According to DFT-r2SCAN, BiLiTe₂ (I4₁/amd, #141) (remark: doubtful) has a hole conductivity effective mass (directional harmonic mean) of 0.479 m_0.
According to DFT-PBEsol, ordered Cd₀.₅Mg₀.₂₅Zn₀.₂₅Te (I4̄, #82) (m/n superlattice, m = 1, n = 1) has a hole conductivity effective mass (directional harmonic mean) of 0.218 m_0.
At the DFT-PBEsol level, SnKP (P6₃mc, #186) shows a hole conductivity effective mass (directional harmonic mean) of 0.384 m_0.
According to DFT (LDA), ordered Mo₀.₅W₀.₅S₁.₅Se₀.₅ (P3m1, #156) (m/n superlattice, m = 1, n = 1) has a hole conductivity effective mass (directional harmonic mean) of 0.737 m_0.
According to DFT-r2SCAN, GaScO₃ (P6₃/mmc, #194) has a hole conductivity effective mass (directional harmonic mean) of 1.074 m_0.
According to PBE+D3(BJ), ordered In₀.₇₅Ga₀.₂₅Te₀.₅S₀.₅ (P3m1, #156) has a hole conductivity effective mass (directional harmonic mean) of 0.225 m_0.
According to DFT-PBEsol, Sr₂SeSO₆ (P1̄, #2) (m/n superlattice, m = 2, n = 2) has a hole conductivity effective mass (directional harmonic mean) of 2.573 m_0.
According to DFT-PBEsol, TaAgO₃ (R3̄c, #167) has a hole conductivity effective mass (directional harmonic mean) of 1.678 m_0.
According to DFT (LDA), ordered KCl₀.₅I₀.₂₅Br₀.₂₅ (P2/m, #10) (m/n superlattice, m = 1, n = 1) (remark: doubtful) has a hole conductivity effective mass (directional harmonic mean) of 1.186 m_0.
According to DFT-PBE, ordered Na₀.₅Li₀.₅NbO₃ (R3, #146) has a hole conductivity effective mass (directional harmonic mean) of 2.406 m_0.
At the PW91 level, anti-Ruddlesden–Popper Ca₄As₂O (I4/mmm, #139) shows a hole conductivity effective mass (directional harmonic mean) of 0.336 m_0.
At the DFT-PBE level, ordered In₀.₅Al₀.₂₅Ga₀.₂₅As₀.₅P₀.₅ (Pmm2, #25) (m/n superlattice, m = 1, n = 1) shows a hole conductivity effective mass (directional harmonic mean) of 0.134 m_0.